DFT results

We ran DFT (LDA) on the (0001) surface of beta-Ge3N4 (P63/m) (7.8 Å film) and found that its valence band maximum below the vacuum level is 6.18 eV.
We ran DFT-PBEsol on a neutral vacancy on the Bi sublattice in a sheet of BiSbSeTe2 (35 atoms per supercell) (remark: doubtful) and found that its E_vac − E_F is 4.28 eV.
When Bi4SeS5 (P21/m) is calculated with DFT-PBEsol, the ρ_calc is 7.211 g/cm³, the average nearest-neighbor distance is 2.688 Å, the unit cell dimension a is 10.99 Å, the lattice parameter b is 3.986 Å, the unit-cell edge length c is 11.30 Å and the angle β between the conventional lattice vectors a and c is 90.44 degrees.
We ran DFT (LDA) on a sheet of Ti2AsPCl2 (Pm) (1 layer) (remark: doubtful) and found that its valence band maximum below the vacuum level is 5.38 eV.
We ran hybrid DFT (HSE06) on a nanosheet of SnSiS2Te2 (remark: doubtful: this k-mesh is coarse for a metal) and found that its E_vac − E_F is 4.88 eV.
When a nanosheet of CdPbO2 (P4mm) (1-layer-thick film) is calculated with rev-vdW-DF2 (remark: doubtful), the valence band maximum below the vacuum level is 4.13 eV.
We ran DFT (r2SCAN) on a Si substitutional on P (next to 4 Nb and 2 Ta) in Ta2Nb2AsP3 (C2) (16.7% Si doping) and found that its unit cell dimension a is 4.775 Å, its lattice parameter b is 11.47 Å, its unit-cell edge length c is 4.775 Å, its ⟨d_NN⟩ (dopant site, 6-fold coordination) is 2.597 Å and its per-atom volume change ΔV/V_0 is 0.715 %.
We ran DFT-PBEsol on the (100) surface of WMo (C2/m) (4.4 Å film) and found that its computed E_gap is 0.00 eV.
We ran DFT (r2SCAN) on a neutral vacancy on the Sb sublattice (site 2 of 2) in PbSb4Te7 (P-3m1) (36-atom cell, μ_i = μ_i(pure element)) (remark: doubtful: it includes the strain energy of another functional's geometry) and found that its ΔE_f is 1.91 eV.
We ran DFT-PBEsol on a (001)-oriented surface of MnRuP2 (P21/m) (thickness t = 12.0 Å) (remark: doubtful) and found that its E_vac − E_F is 5.14 eV.
We ran rSCAN on the (0001) surface of Pt2Si3 (P63/mmc) (12.1 Å film) (remark: doubtful: it includes the strain energy of another functional's geometry) and found that its surface energy σ is 1.22 J m-2.
We ran DFT-PBEsol on FeCoPt2 (Pmmm) and found that its average volume per atom is 13.2 Å³/atom.
We ran vdW-DF on a nanosheet of MnZnCl4 (C2/m) (N = 2 layers) and found that its reciprocal of the direction-averaged inverse hole effective mass is 1.488 m0 and its largest on-site spin moment is 4.530 μ_B.
When a (100)-oriented surface of SrAl4 (I4/mmm) (thickness t = 6.6 Å) is calculated with DFT (LDA), the density of states within about 0.2 eV of the Fermi energy is 0.587 states/eV per atom.
When the (10-10) surface of Na2ThF6 (P-62m) (20.7 Å film) is calculated with DFT (r2SCAN), the valence band maximum below the vacuum level is 8.30 eV.
When a (0001) surface slab of SiO2 (≈7-Å-thick layer) is calculated with HSE06@PBE, the valence band maximum below the vacuum level is 9.89 eV.